Calculated properties

- Ba2 S3 Se1 Ti1 in #71, (0 1 0) surface plane, film 4.9 angstroms in thickness: HISS computed band gap 2.47 eV
- Cu2 Mg1 Zn10 in #2, Au_{Cu} (site 2 of 2), 1 out of 4: BEEF-vdW density of states within about 0.4 eV of the Fermi level 0.278 states/eV per atom
- Cu2 I3 in #9, (0 1 0) surface plane, film 6.1 angstroms in thickness: HSE06 density of states within about 0.2 eV of the Fermi level 1.059 states/eV per atom
- Mn3 Nb2 Ta1 in #123: GGA-PBEsol elastic constant C33 476.7 GPa, elastic constant C44 73.65 GPa, Poisson's ratio (Hill average) 0.315, longitudinal speed of sound in a polycrystal 6.020 km/s, transverse speed of sound in a polycrystal 3.127 km/s, elastic Debye temperature 433.6 K
- TlCrC2O6 in R-3, neutral Cr interstitial, 30-atom cell, from the pure elements: GGA-PBEsol (remark: doubtful: the cell isn't fully relaxed) formation energy 3.57 eV
- ordered Sr₀.₇₅Ca₀.₂₅Al₂ in #160: HSE06 density of states within about 0.4 eV of the Fermi level 0.464 states/eV per atom
- Al1 Ga2 Li3 O6 in #8: v2-sregTM computed band gap 1.40 eV
- M-type LuTaO₄, Ca_{Ta}, 1 out of 4: HISS computed widest gap near the Fermi level 2.981 eV, computed gap between filled and empty levels 0.397 eV, net spin moment of the cell 3 μB, largest spin moment on one atom 0.759 μB
- Fe1 Ni2 Pt1 in #139, (1 0 0) surface plane, film 7.3 angstroms in thickness: PBEsol+DMFT largest lasting moment of a d shell in the paramagnet 2.848 μB, largest instantaneous moment of a d shell 2.960 μB
- I2 In1, (001)-oriented film, t ≈ 11 Å, outermost I atoms replaced with Cl: LDA ionization energy 6.18 eV
- B3 C5 U4 in #25: SOGGA11 density of states within about 0.4 eV of the Fermi level 1.045 states/eV per atom
- Bi2Sb4O8BrCl in I4/mmm: SevenNet-0 (machine-learned potential) shear modulus (Hill average) 20.77 GPa, Young's modulus (Hill average) 55.78 GPa, elastic constant C11 174.2 GPa, elastic constant C12 42.06 GPa, elastic constant C13 26.97 GPa, elastic constant C33 62.20 GPa
- Rh3 Si1 Y2 in #194, (101̄0) surface plane, film 4.7 angstroms in thickness: optB88-vdW computed band gap 0.00 eV
- Au1 La1 Si3 Y1 in #69, Zn_{Au}, 1 out of 4: r²SCAN density of states within about 0.4 eV of the Fermi level 0.330 states/eV per atom
- Ag3 Al4 in #166, (112̄0) surface plane, film 7.4 angstroms in thickness: LDA (remark: doubtful) density of states within about 0.2 eV of the Fermi level 0.453 states/eV per atom
- CaPtCuGa2 in I-4m2, neutral Cu-on-Ga antisite, 25-atom cell, from the pure elements: r²SCAN formation energy 0.97 eV
- gahnite (ZnAl₂O₄), As_{Zn}, 1 out of 4: r²SCAN+rVV10 substitution energy 5.39 eV
- Ge2 La2 O1 Y2 in #139, (1 0 0) surface plane, film 11.3 angstroms in thickness: r²SCAN surface energy 1.07 J/m²
- Cr1 Ga1 Ru1 V1 in #216, (1 1 0) surface plane, film 4.2 angstroms in thickness: r²SCAN (remark: doubtful) work function 4.78 eV
- Ba1 Ca1 Zn1 in #129, (1 1 0) surface plane, film 5.4 angstroms in thickness: HSE12s computed band gap 0.00 eV
- Bi2 Sn1 Zn1 in #122, (1 1 0) surface plane, film 9.1 angstroms in thickness: optB86b-vdW density of states within about 0.2 eV of the Fermi level 0.117 states/eV per atom
- Cd2Ge2AsP3 in C2: GGA-PBEsol computed band gap 0.52 eV
- Au2 Ni1 Zn1 in #123: r²SCAN lattice constant a 3.959 Å, lattice constant c 3.740 Å
- Ir1 La1 Pd1 in #74: vdW-DF density of states within about 0.4 eV of the Fermi level 0.709 states/eV per atom